Computed values

Formula & Space group & System & Functional & Remark & Result & observed \\
\hline
LaNb2O8Sc & I-4, no. 82 & - & rSCAN & - & atomic volume 12.4 A^3/atom & - \\
Cu5Ni & - & (010)-oriented film, approx. thickness 11 Å, Au instead of the outermost Cu & PW91 & - & vacuum work function 5.11 eV & - \\
InSb (indium(III) antimonide) & - & (010)-oriented film, approx. thickness 9 Å, As instead of the outermost Sb & PBE & - & calculated bandgap 0.00 eV & - \\
Hf4Nb2Si8TaTi & Cmmm, no. 65 & - & PBEsol & - & mean density of states in a window of roughly ±0.4 eV centred on E_F 0.498 states/eV per atom & - \\
BaS (barium sulphide) & - & (110)-oriented film, approx. thickness 11 Å, Sr instead of the outermost Ba & PBEsol & - & valence band maximum below the vacuum level 4.14 eV & - \\
ZrTi3Re8 & P3m1 & - & AM05 & - & mean density of states in a window of roughly ±0.4 eV centred on E_F 1.081 states/eV per atom & - \\
Al2InN6Sc3 & Cm, no. 8 & - & PBEsol & - & unit-cell parameter a 15.95 angstrom; unit-cell parameter b 3.100 angstrom; c 5.389 angstrom; density 5.128 g/cc; average nearest-neighbor distance 2.138 angstrom; ∠(a, c) of the conventional cell 109.6 degrees & - \\
SSeW & - & neutral sulfur-on-selenium antisite (SSe) in a sheet, supercell size: 36 atoms & LDA & doubtful & valence band maximum below the vacuum level 5.40 eV & - \\
(110)-oriented fluorite-type lutetium dihydride surface & - & 3.5 Å thick film & PBEsol & - & surface energy σ 1.32 J/m² & - \\
AlGaP2 & R3m, no. 160 & neutral aluminum-on-phosphorus antisite (AlP) (next to 3 Ga and 1 P), 28-atom host supercell, chemical potentials taken from the elemental phases & r2SCAN+rVV10 & - & formation energy 2.20 eV & - \\
C16 NiZr2 & - & tantalum replacing zirconium (TaZr), 1 out of 16 & MACE-MPA-0 (machine-learned potential) & - & ΔE_sub 0.42 eV & - \\
alpha-quartz germanium oxide & P3_121, no. 152 & gallium replacing germanium (GaGe), dopant: Ga, 11.1% & r2SCAN & - & calculated largest eigenvalue gap in the neighborhood of the Fermi level 3.575 eV; calculated HOMO-LUMO gap 0.244 eV & undoped GeO2 (hexagonal, quartz type, P3121): band gap 6.6 eV \\